Computed values

[DFT-LDA] polar orthorhombic (Pca21) HfO2 with Al on 12.5% of the cation sites and compensating vacancies on 3.12% of the O sites, epitaxial constraint: polar phase (111), biaxial strain 0%, orientation of lowest energy for this phase, 1 SQS, Hf28Al4O62 (remark: not checked against measurements; a more distorted form of the stress-free polar phase is lower): energy relative to the polar Pca21 film = 0.0 meV per formula unit
[r²SCAN+rVV10//rev-vdW-DF2] the reaction CH3NCHC(CH2)OH* → CH3NCHC(CH2)O* + H* on Ni/Si-terminated NiSi(010) (axes b < a < c) (remark: not checked against measurements): reaction energy (each species adsorbed separately) = -1.02 eV
[RPBE ΔSCF on r²SCAN+rVV10 geometries] bare TiN(100), Cl atom (bonded to Ga, and to Ti of the surface) of intact adsorbed GaCl3, coverage 0.86 per nm² (remark: its lab check passed, but had no case like this; partly dissociated, with a bond stretched by over 18%; at best metastable, as a reacted form is lower): core-level Cl 2p3/2 binding energy (from the Fermi level, calibrated to one measured line) = 198.43 eV
[HSE] Si, (Pt(Si) + O(i)) complex, total magnetic moment 0 μB for q = 0 and 1 μB for q = -1 (remark: such values missed their lab check): relaxation energy (charge 0, from the geometry of charge -1) = 0.12 eV, Huang Rhys factor (charge 0, from the geometry of charge -1) = 6.0, effective phonon energy (charge 0, along the 0/-1 configuration coordinate) = 20 meV, relaxation energy (charge -1, from the geometry of charge 0) = 0.12 eV, Huang Rhys factor (charge -1, from the geometry of charge 0) = 5.9, effective phonon energy (charge -1, along the 0/-1 configuration coordinate) = 20 meV
[HSE] monoclinic ZrO2, Au(Zr), total magnetic moment 1 μB for q = 0 and 0 μB for q = -1 (remark: one charge is never the lowest (negative U)): mass-weighted displacement ΔQ between the charge states (0/-1) = 2.78 amu^½ Å, largest displacement of an atom between the charge states (0/-1) = 0.22 Å
[r²SCAN on r²SCAN+rVV10 geometries] bare Ta(110) slab, surface Ta atom (bonded to H and 10 Ta, and to C of the adsorbate; level with the adsorbate-free surface's top heavy atom; one of 2 alike) beside intact adsorbed aniline, surface concentration Γ = 0.81 nm⁻²: Bader charge of Ta (ground state) = 0.08 e, Bader charge of Ta (with the core hole, counting its charge) = -0.63 e
[r²SCAN+rVV10//rev-vdW-DF2] Ir(EtCp)(chd) adsorbed on Ir(111) precovered with 5.6 CO per nm², 1.61 nm² cell, chd: 1,3-cyclohexadiene (remark: the same calculation in rev-vdW-DF2 missed its lab check on clean surfaces): adsorption energy (negative if bound) = -1.55 eV, change in adsorption energy from the clean surface (positive if weaker) = 0.17 eV
[optB88-vdW on rev-vdW-DF2 geometries] bare wurtzite ZnO(10-10), ordered monolayer of the thiol C2H6S (R-SH → RS* + H*, R = ethyl, H* on a surface anion), 3.98 molecules per nm², 2 per cell (remark: not checked against measurements): reaction energy per molecule (from the uncoated surface and the gas, negative if favourable) = -2.07 eV
[rev-vdW-DF2] Al(CH3CH(CH2)CH3)(acac) adsorbed on Al-terminated Ni2Al3(10-11), acac: acetylacetonate: shortest bond from adsorbate C to surface Al = 2.07 Å, shortest bond from adsorbate O to surface Al = 1.84 Å, longest Al-C bond length within the adsorbate = 2.48 Å, longest C-C bond length within the adsorbate = 1.54 Å, Al-O bond length within the adsorbate = 1.85 Å, longest C-O bond length within the adsorbate = 1.59 Å
[rev-vdW-DF2] SnSSe (S/Sn/Se, bottom to top) atop monolayer SnS2, AbC CaB stacking, stacking written from the bottom layer up, anion sites capitalized, lattice mismatch fully accommodated by strain (remark: not checked against measurements; sensitive to the choice of valence shells): energy relative to AbC AbC stacking = 89.92 meV per unit cell, interlayer spacing between the facing atomic planes = 3.665 Å
[r²SCAN] amorphous indium gallium zinc oxide with an atomic ratio of In:Ga:Zn = 1:2:1, Ga atom (with a share of the trapped electrons; neighbours O at 1.83, 1.83 and 1.96 Å; nearest metal In at 2.63 Å; 1.67 Å from the defect) at an O vacancy with one H 3.9 Å away (charge -1; as H on metal; the missing O was bonded to 1 In and 2 Ga; the metals nearest to the vacant site are In at 1.4 Å, Ga at 1.7 Å, Zn at 2.2 Å, Ga at 2.8 Å and Zn at 3.6 Å) (remark: such values missed their lab check; a learned potential made the glass; metals trap two of the electrons, and in HSE06 such forms are almost never as stable as charge +1): quadrupole coupling C_Q of ⁷¹Ga = 20.7 MHz, field-gradient asymmetry η = 0.54
[HSE] H interstitial near where SiO2 meets the (1-100) face of GaN, on the a-SiO2 side, 3.3 Å from interface 1, bonds: 1 O at charge +1, 1 Si at charge -1 (remark: one site in one model; this method missed its lab check): isotropic H-1 hyperfine coupling of the atom with the most spin (charge state 0) = 1459.8 MHz
[r²SCAN+rVV10 on r²SCAN geometries] chlorinated monoclinic HfO2(-111), with 2.3 terminal Cl and 6.9 bridging Cl per nm², recoil ejection of Cl from the surface, kick 50° from the outward normal at a random open azimuth to the Cl atom, which has 1 Cl-Hf bond to the surface and is outermost, 1.31 nm² cell at 0 K (remark: not checked against measurements): frozen-atom removal energy (to take neutral Cl far away with every atom frozen) = 5.44 eV
[r²SCAN on HSE06 geometries] Si2N2O (Cmc21, No. 36), Mn(Si), charge -1, spin 2, about C1 symmetry, nucleus: N with 2 Si at 1.67 Å and 1 Mn at 1.96 Å, 1.96 Å from the atom with the most spin (remark: in a test radical the isotropic part was over 25% off the all-electron value): isotropic ¹⁴N hyperfine coupling a = 4.81 MHz, axial ¹⁴N hyperfine coupling b (A∥ = a + 2b) = 0.60 MHz
[GGA-PBEsol] Ba/Hf co-doped SrTiO3 perovskite (6 Ba replacing Sr and 6 Hf replacing Ti per 8 f.u.), one fully relaxed SQS supercell, Cm symmetry, a_pc ≤ b_pc ≤ c_pc (remark: not checked against measurements; omits the quantum motion that keeps real SrTiO3 non-polar; includes local shifts around the defects): mean polar displacement of Ti along a = 0.034 Å, mean polar displacement of Ti along b = 0.034 Å, mean polar displacement of Ti along c = 0.157 Å
[DD-r²SCAN + one-dimensional multiphonon theory with HSE06 coupling] InGaZnO4 (P2/m, No. 10), (N(O) + Sn(Ga)) complex, ordered-cation model, O site with local environment Ga×2, Zn×2, mean 2.03 Å, N↑ − N↓ equivalent to 1 μB at q = +3 and 0 μB at q = +2 (remark: one charge is never the lowest (negative U); the pair isn't bound at some charges; the repulsion is overstated; such values missed their lab check badly, and real capture can be far faster): direct multiphonon capture cross-section at 300 K (hole capture at charge +2) = 8.1e-21 cm²
[HSE] rhombohedral LaAlO3 (R-3c), F on O's site next to a vacancy of O, in the lowest form on its migration path (remark: rough, as the host's stress is far from linear; a rival form or path lies close; the pair may not be bound; not checked against measurements): lowest principal value of the elastic dipole (positive if it expands the crystal) (charge +1, Fermi level at the valence band top) = -2.7 eV, middle principal value of the elastic dipole (positive if it expands the crystal) (charge +1, Fermi level at the valence band top) = 0.9 eV, highest principal value of the elastic dipole (positive if it expands the crystal) (charge +1, Fermi level at the valence band top) = 1.4 eV
[DD-r²SCAN] ordered Hf0.5Zr0.5O2 (Pc, No. 7), O(i), μ_tot(q = +2) = 0 μB, μ_tot(q = +1) = 1 μB, q = +1 in a metastable atomic configuration (remark: one charge is never the lowest (negative U); such values missed their lab check): effective phonon energy (charge +2, along the +2/+1 configuration coordinate) = 71 meV, relaxation energy (charge +1, from the geometry of charge +2) = 3.88 eV, Huang Rhys factor (charge +1, from the geometry of charge +2) = 110, effective phonon energy (charge +1, along the +2/+1 configuration coordinate) = 35 meV
[r²SCAN+rVV10] NH2 on fluorinated α-Al2O3(1-102) with a terminal F coverage of 8.2 nm⁻² and a bridging F coverage of 8.2 nm⁻², molecular adsorption, coverage 0.82 nm⁻² (remark: the surface is metastable, as it has a lower form; a bond of the surface opens): net Bader charge on the adsorbate = 0.02 e, vacuum level shift on adsorption = -1.93 eV, magnitude of the adsorbate's Hirshfeld spin moment = 0.87 μB
[r²SCAN] amorphous indium gallium oxide with an atomic In:Ga ratio of 1:5, Ga atom (neighbours O at 1.78, 1.79 and 1.87 Å; nearest metal Ga at 2.73 Å; 1.78 Å from the defect) at an O vacancy with one H 3.9 Å away (charge 0; as H on metal; the missing O was bonded to 1 In and 2 Ga; the metals nearest to the vacant site are Ga at 1.8 Å, In at 1.8 Å, Ga at 2.3 Å, In at 3.3 Å and Ga at 3.5 Å) (remark: not checked against measurements; a learned potential made the glass; this method's Ga and In couplings were 30 to 70% too small in two measured radicals; the isotropic part lacks core polarization; this form is never the stable one in HSE06): isotropic ⁶⁹Ga hyperfine coupling = 440 MHz, principal ⁶⁹Ga hyperfine value (smallest in size) = 397 MHz, principal ⁶⁹Ga hyperfine value (middle in size) = 405 MHz, principal ⁶⁹Ga hyperfine value (largest in size) = 517 MHz
[HSE06 on r²SCAN geometries] amorphous indium gallium zinc oxide with an atomic ratio of In:Ga:Zn = 1:4:1, Ga atom (neighbours O at 1.84, 1.85 and 1.85 Å; nearest metal Ga at 3.06 Å; 1.69 Å from the defect) with the most spin in its sphere at an O vacancy with one H 4.3 Å away (charge 0; as H on metal; the missing O was bonded to 3 Ga; the metals nearest to the vacant site are Ga at 1.7 Å, Zn at 2.0 Å, In at 2.1 Å, Ga at 3.1 Å and Zn at 3.4 Å) (remark: a learned potential made the glass; this form is never the stable one in HSE06): net s spin on the atom (in its PAW sphere) = 0.094 electrons, net p spin on the atom (in its PAW sphere) = 0.108 electrons, net d spin on the atom (in its PAW sphere) = 0.009 electrons
[r²SCAN ΔSCF] amorphous gallium zinc oxide with an atomic Ga:Zn ratio of 2:1, Ga atom (neighbours O at 1.81, 1.82, 1.89 and 2.05 Å; nearest metal Zn at 2.81 Å; 2.94 Å from the defect) at an O vacancy (charge +2; the missing O was bonded to 2 Ga and 1 Zn; nearest metals Zn at 2.4 Å, Ga at 2.5 Å, Ga at 2.8 Å, Ga at 2.9 Å and Zn at 3.3 Å) (remark: not checked against measurements; a learned potential made the glass; without the cell's charged background, about 0.2 eV higher per unit of positive charge): core-level Ga 2p binding-energy shift (relative to its element's mean in the defect-free film) = 0.50 eV
[ωB97M-V/SMD//B3LYP-D4] aqueous reaction H2O + C6H8O3Si (SMILES O[Si](O)(O)c1ccccc1) → Si(OH)4 + C6H6 (SMILES c1ccccc1), purely implicit solvation in pure water, undissociated molecules at 1 M (remark: checked against only a few measurements): Gibbs energy of reaction at 25 °C = -110.6 kJ/mol, electronic energy of reaction = -97.5 kJ/mol
[harmonic transition-state theory on rev-vdW-DF2] reaction NiCp(NO)* → Ni(cyclo[CCHCHCHCH])(NO)* + H* on Ni-terminated δ-Ni2Si(100) (axes b < a < c) precovered with 3.8 Cl per nm², supercell area of 1.05 nm² (remark: this method missed its lab check on clean surfaces' barriers; the layer rearranges into a higher form than its reference, and a lower one may exist; no saddle was found on the path; may be too fast, as any rise to the separated fragments isn't counted): log10 of the reaction probability per collision from the gas (300 °C, if the layer doesn't block it) = 0.0
[r²SCAN] zinc-blende InP (F-43m), Ru on In's site, net spin 0 μB at charge +1 and 1 μB at charge 0 (remark: from an extrapolated curve; such barriers missed their lab check, and real ones can be far lower): classical capture barrier from the configuration-coordinate curves (electron capture at charge +1) = 0.06 eV
[r²SCAN+rVV10] (101) surface of α-cristobalite SiO2 with 4.9 Q³ silanols/nm², band of the Si-O stretch of OH bonded to Hf and Si (one mode per cell) at the reacting site after the step O-H* + HfCp(NMe2)3 → O-Hf(NMe2)3* + CpH, 1.6 nm² surface cell (remark: not checked against measurements; the product may have lower forms): infrared intensity (per cell, field normal to the surface) = 98 km/mol
[DFT-LDA] anatase TiO2 supercell of 16 formula units containing 4 Sb substituted for Ti and 1 Ti vacancy, lowest in energy of the arrangements tried, cell shape and volume relaxed (remark: the same calculation in r2SCAN+rVV10 missed its lab check; the rutile cell can't hold a distortion that may lower it; these methods wrongly put other TiO2 phases below rutile): energy relative to the rutile phase = 83.4 meV per formula unit
[HSE] wurtzite AlN (P63mc), Li on Al's site next to Ti on Al's site, charge 0, spin 1/2, about Cs symmetry, nucleus: Li with 4 N at 1.94 to 2.34 Å, part of the defect, 2.34 Å from the atom with the most spin: net p spin on the atom (in its PAW sphere) = 0.002 electrons
[ωB97M-V/C-PCM//B3LYP-D4] attack by the O atom of aqueous NH2OH on SnO2 (modeled by the Sn(OH)3-OSn(OH)3 cluster) with rupture of the Sn–O bond, 3 additional explicit water molecules, 1 M etchant, pathway in which the metal first binds the incoming group (remark: this method missed its lab check; the change with temperature is unreliable; the metal has fewer neighbors than in many solids, so may react far more easily than its film; the metal may hold too few waters; ωB97M-V's barriers on metals are below measured ones; forms with a further bridge, which can be much lower, were left out): log10 of the Eyring rate per bond in s⁻¹ (80 °C, 1 mol/L of etchant) = 7.2
[r²SCAN+rVV10//rev-vdW-DF2] the reaction SiH3N(CH3)2* → N(CH3)2* + SiH3* on Si-terminated PtSi(011) (axes b < a < c) precovered with 5.1 F per nm², 1.58 nm² cell (remark: the same calculation in rev-vdW-DF2 missed its lab check on clean surfaces' barriers; the surface itself rearranges; the layer rearranges into a higher form than its reference, and a lower one may exist; it binds differently on the clean surface): energy of the transition state less that on the clean surface, both relative to the gas = 1.24 eV
[r²SCAN] amorphous gallium zinc oxide with an atomic Ga:Zn ratio of 1:1, O atom (bonded to 2 Ga and 2 Zn; 2.43 Å from the defect) at an O vacancy (charge +2; the missing O was bonded to 4 Zn; nearest metals Zn at 2.3 Å, Zn at 2.5 Å, Zn at 2.7 Å, Zn at 2.7 Å and Ga at 3.3 Å) (remark: not checked against measurements; a learned potential made the glass; without the cell's charged background, about 0.2 eV higher per unit of positive charge; with the core hole its sign may differ): initial-state O 1s binding-energy shift (relative to its element's mean in the defect-free film) = 0.81 eV, initial-state O 1s binding-energy shift (relative to the same atom without the defect) = 0.81 eV
[r²SCAN+rVV10] Mn adatom on freestanding h-BN monolayer with a B vacancy, biaxially stretched by 2% (remark: this method missed its lab check): energy relative to an adatom on the pristine sheet (at its deepest site) = -8.01 eV, energy relative to an adatom on the pristine sheet (at the transition state for passing through) = -7.54 eV